First-principles data

r2SCAN gives monoclinic CrFeNaO5 [C2/c] a volume per atom of 12.0 Å³ per atom.
r2SCAN predicts that tetragonal FeTi4Si3 [I4/mcm] has a volume per atom of 14.5 Å³ per atom.